Computed values

According to PBE, Hf2TiCN2 (space group P3m1) (+1% biaxial strain in the (11-20) plane) has an a of 3.209 Å, a c of 7.799 Å, a mass per unit volume of 10.70 g/cm3, an avg. NN distance rNN of 2.221 Å, a d_min(N–first shell) of 2.217 Å and a longest N–X distance (X = first-shell neighbor) of 2.355 Å. At the PBE+U level, Zn2Cr2Nb2O9 (space group P1) shows an a of 5.279 Å, a b lattice parameter of 5.321 Å and a c of 14.60 Å.